Formula  System  Theory  Remark  Gallium 2p core-electron binding energy minus its value at the same site in the defect-free lattice [eV]  ΔE_B(Ga 2p) relative to the perfect-crystal Ga site average [eV]
monoclinic gallium oxide  Ti_Ga–C_O, charge -1, on the O site with 4 Ga at 1.87 to 2.07 Å and the Ga site with 6 O at 1.94 to 2.07 Å, atom: Ga with 5 O at 1.94 to 2.35 Å and 1 C at 1.95 Å, 2.0 Å from the defect  HSE06 ΔSCF on r2SCAN geometries  such values missed their lab check, which had only other elements  -1.01  -1.05